Simulation summary

SeF6 (R-3, No. 148) by derived from diffusion Monte Carlo on cohesion (with LDA's fixed nodes) and from the RPA on formation and cohesion (on r2SCAN's orbitals) → RPA underestimation of the cohesive energy 0.21 eV/atom
BaSrSiSe4 (P21/m, No. 11) by derived from diffusion Monte Carlo on cohesion (with LDA's fixed nodes) and from the RPA on formation and cohesion (on r2SCAN's orbitals) → RPA underestimation of the cohesive energy 0.26 eV/atom
SrMg2P2 (P-3m1) by derived from diffusion Monte Carlo on cohesion (with LDA's fixed nodes) and from the RPA on formation and cohesion (on r2SCAN's orbitals) → RPA underestimation of the cohesive energy 0.02 eV/atom
Ba2Ca2Sb2O (I4/mmm) by derived from diffusion Monte Carlo on cohesion (with LDA's fixed nodes) and from the RPA on formation and cohesion (on r2SCAN's orbitals) → RPA underestimation of the cohesive energy 0.05 eV/atom
SbSiTe3 (R-3, No. 148) by derived from diffusion Monte Carlo on cohesion (with LDA's fixed nodes) and from the RPA on formation and cohesion (on r2SCAN's orbitals) → RPA underestimation of the cohesive energy 0.12 eV/atom
Mg6Se5S (C2/m, No. 12) by derived from diffusion Monte Carlo on cohesion (with LDA's fixed nodes) and from the RPA on formation and cohesion (on r2SCAN's orbitals) → RPA underestimation of the cohesive energy 0.15 eV/atom
Sr2(CN2)Cl2 (C2/m, No. 12) by derived from diffusion Monte Carlo on cohesion (with LDA's fixed nodes) and from the RPA on formation and cohesion (on r2SCAN's orbitals) → RPA underestimation of the cohesive energy 0.23 eV/atom
Ba2Ca2P2O (I4/mmm, No. 139) by derived from diffusion Monte Carlo on cohesion (with LDA's fixed nodes) and from the RPA on formation and cohesion (on r2SCAN's orbitals) → RPA underestimation of the cohesive energy 0.06 eV/atom
chalcopyrite MgSiP2 by derived from diffusion Monte Carlo on cohesion (with LDA's fixed nodes) and from the RPA on formation and cohesion (on r2SCAN's orbitals) → RPA underestimation of the cohesive energy 0.09 eV/atom
Ca5Si2N6 (C2/c, No. 15) by derived from diffusion Monte Carlo on cohesion (with LDA's fixed nodes) and from the RPA on formation and cohesion (on r2SCAN's orbitals) → RPA underestimation of the cohesive energy 0.24 eV/atom
As2Te2S (R-3m, No. 166) by derived from diffusion Monte Carlo on cohesion (with LDA's fixed nodes) and from the RPA on formation and cohesion (on r2SCAN's orbitals) → RPA underestimation of the cohesive energy 0.08 eV/atom
BaP3 (C2/m, No. 12) by derived from diffusion Monte Carlo on cohesion (with LDA's fixed nodes) and from the RPA on formation and cohesion (on r2SCAN's orbitals) → RPA underestimation of the cohesive energy 0.08 eV/atom